Computed values

We ran ωB97X-D3(BJ) on Si(CH3)3(N(CH3)2)(g) + PH3(g) → CH3N(CH3)Si(CH3)2PH2(g) + CH4(g) and found that its d(Si–P) of the new bond in the first product is 2.26 angstrom, its Si-P Mayer BO (bond formed, product 1) is 1.05, its first product's Hirshfeld charge on silicon is 0.35 e, its d(H–C) of the new bond in the second product is 1.10 angstrom and its Mayer bond order of the second product's new hydrogen–carbon bond is 1.00.